Simulation summary

tetragonal Sr6HgIn4 (space group P4/mmm, #123) was studied in PBE, where its magnetic moment equals 0.00 μB/atom.
orthorhombic LaPSeS3 (space group Pnnm, #58) was studied in r²SCAN+rVV10, where its magnetic moment equals 0.00 μB/atom.
Within rev-vdW-DF2, orthorhombic Sr2IrN3 (space group Immm, #71) is found to have a magnetic moment of 0.00 μB/atom.
trigonal Cu2Be (space group P-3m1, #164) was studied in r²SCAN, where its magnetic moment equals 0.00 μB/atom.
tetragonal Cs2LiAgBr4 (space group P-4m2, #115) was studied in r²SCAN, where its magnetic moment equals 0.00 μB/atom.
tetragonal CsNbN2 (space group I-42d, #122) was studied in r²SCAN, where its magnetic moment equals 0.00 μB/atom.
Nb4ZnGaC2 (space group P-6m2) was studied in r²SCAN, where its magnetic moment equals 0.00 μB/atom.
Within r²SCAN+rVV10, rhombohedral SbIO6 (space group R-3, #148) is found to have a magnetic moment of 0.00 μB/atom.
orthorhombic Gd3B2N3 (space group Cmmm, #65) was studied in r²SCAN (remark: the magnetic order is undecided), where its magnetic moment equals 0.00 μB/atom.
hexagonal HfZr2CdB4 (space group P-6m2, #187) was studied in r²SCAN, where its magnetic moment equals 0.00 μB/atom.
Within r²SCAN, TaOs (space group Pm-3m) is found to have a magnetic moment of 0.00 μB/atom.
Within r²SCAN, CaIn2P2 (space group R-3m) is found to have a magnetic moment of 0.00 μB/atom.
rhombohedral Y2CCl (space group R-3m, #166) was studied in r²SCAN, where its magnetic moment equals 0.00 μB/atom.
Within r²SCAN+rVV10, hexagonal K2Te (space group P-62m, #189) is found to have a magnetic moment of 0.00 μB/atom.
Within r²SCAN, orthorhombic Rb2Ni3S4 (space group Fmmm, #69) is found to have a magnetic moment of 0.00 μB/atom.
Within PBE, LaLuHg2 (space group P4/mmm) is found to have a magnetic moment of 0.00 μB/atom.
rutile-type NiF2 was studied in r²SCAN+U, where its magnetic moment equals 0.00 μB/atom.
Within r²SCAN, tetragonal Pd4PtGaAs (space group P4/mmm, #123) is found to have a magnetic moment of 0.00 μB/atom.
TlScO2 (space group P63/mmc) was studied in r²SCAN, where its magnetic moment equals 0.00 μB/atom.
Within r²SCAN, hexagonal Hf2SnB2 (space group P-6m2, #187) is found to have a magnetic moment of 0.00 μB/atom.
Within r²SCAN, SrSnO3 (space group R-3c) is found to have a magnetic moment of 0.00 μB/atom.
Within r²SCAN, Ba2ZrPoO6 (space group Fm-3m) is found to have a magnetic moment of 0.00 μB/atom.
Within r²SCAN, tetragonal Na3LaOBr4 (space group P4/nmm, #129) is found to have a magnetic moment of 0.00 μB/atom.
tetragonal MnCuAs (space group P4/nmm) was studied in r²SCAN, where its magnetic moment equals 0.00 μB/atom.